Computed values

the gas-phase protolysis SiCl3OH + H2O → SiCl2(OH)2 + HCl | ωB97X-D3(BJ) | d(Si-Cl) for the reacting bond of reactant 1 2.01 angstrom | Mayer bond order of the reacting Si-Cl bond in the first reactant 1.25 | Hirshfeld charge q_Si in reactant 1 0.40 e | r(H-O) for the reacting bond of reactant 2 0.96 angstrom | Mayer bond order in reactant 2 of the H–O bond involved in the reaction 1.00